* hafnium titanate (HfTiO4) [C2/m, No. 12], (001)-oriented surface, 19.5 Å film: PET-OMat-S (machine-learned potential) surface formation energy 1.14 J/m2
* rocksalt yttrium antimonide(110), 6.5 Å film: DFT-PBEsol surface formation energy 1.24 J/m2